Computed values

crystal  symmetry  case  functional  result
Hf2Ta6Si3Ge  C2  -  r²SCAN  volume per atom 16.7 Å³ per atom
monoclinic ordered Hf2Zr0.5Ti0.5N2O3  Cm, no. 8  -  HSE06  computed VBM–CBM gap 3.42 eV
orthorhombic Sr2AuAg3Al4  C222, no. 21  In-for-Al substitution (site 2 of 3), 1-in-12 replacement  mBEEF  N(E) within ~0.4 eV of EF 0.455 states/eV per atom
cubic VCrRuGa(110) slab  F-43m, no. 216  film thickness 4.2 Å  PET-OMat-S (machine-learned potential)  surface energy per unit area 1.97 J m⁻²
orthorhombic Sb2Te3 (antimony(III) telluride)  Fdd2, no. 43  (110) surface, film thickness 9.5 Å  LDA  E_vac − E_CBM 4.23 eV
γ′-TaCo3  -  Ga-for-Co substitution, 1-in-24 replacement  HSE06  N(E) within ~0.4 eV of EF 0.348 states/eV per atom
trigonal Mg2HfPt3  P-3m1, no. 164  neutral Pt-on-Hf antisite, 36-atom simulation cell, with respect to the elemental phases  r²SCAN  formation energy 2.01 eV
monoclinic TiRuO3(100) slab  P2_1/m, no. 11  film thickness 10.4 Å  PBEsol  valence band maximum below the vacuum level 5.50 eV
tetragonal HfZrMoRh  P4mm, no. 99  neutral Mo vacancy, supercell of 32 atoms  HSE06  N(E) within ~0.4 eV of EF 0.686 states/eV per atom
monoclinic TaWReS6  Cm, no. 8  nanosheet, 1 layer thick  LDA  valence band maximum below the vacuum level 5.93 eV
trigonal W2MoVTe8  P3m1, no. 156  neutral W vacancy (site 1 of 2), supercell of 36 atoms  PBEsol+DMFT  largest persistent d-electron local moment in the paramagnet 0.796 μB; maximum instantaneous local moment of a d shell 2.033 μB
cubic MoAl(001) slab  Fd-3m, no. 227  film thickness 6.2 Å  PET-MAD-S 1.6 (machine-learned potential)  surface energy per unit area 2.48 J m⁻²